First-principles data

NbNi4Al [F-43m]; HSE06; ν_VRH 0.365; longitudinal sound speed in the polycrystalline material 6.022 km/s; speed of sound (shear waves, polycrystal) 2.777 km/s; elastic-constant Debye temperature TD 405.3 K
SnPb2TeO4Br2 [Amm2, #38]; r2SCAN+SOC; electron effective mass m* 0.36 mₑ
Cs2AuAs [Cmcm, #63]; evGW0@r2SCAN; computed smallest direct gap 1.805 eV
Ag2GeSiTe4 [Fmm2, #42], uniaxial strain ∥ [001]: +2%; HSE06; computed smallest direct gap 0.685 eV
CuSbAs2 [I-42d, #122], ε_biax = +3% in the (001) plane, all other strains zero; PBEsol; D(E) averaged from about 0.2 eV below to about 0.2 eV above EF 0.184 states/eV per atom; energy difference ΔE with respect to the unstrained lattice 18.32 meV/atom; average in-plane normal stress (+ tensile, − compressive) 3.879 GPa
Ba2Au3Ge [Imm2]; PBEsol; D(E) averaged from about 0.2 eV below to about 0.2 eV above EF 0.489 states/eV per atom
iridium monoboride (IrB) [Cmcm, #63], +1.5% isotropic strain within the (010) plane; PBEsol; mean atomic volume 11.4 Å³/atom
Hf4VCrN4 [Cm, #8]; PBEsol; mean atomic volume 12.1 Å³/atom